First-principles data

formula	space group	method	result
thallium yttrium oxide Tl₃YO₆	Ia3̄, no. 206	r2SCAN meta-GGA	shear modulus G 35 GPa; E 97 GPa
K24Mg3HgI32	Pm-3m	r2SCAN+rVV10	cell volume per atom 44.4 Å^3/atom
K₃WAsSe₃(001)	Pnma, no. 62	r2SCAN meta-GGA	surface energy per unit area 0.22 J m-2
Na₈Ba₄Mg₃Zn(PO₄)₈	P1̄, no. 2	r2SCAN meta-GGA	density 3.99 g/cm3; energy above the lowest-energy combination of other phases 0 meV per atom; cohesive energy Ec 5.27 eV per atom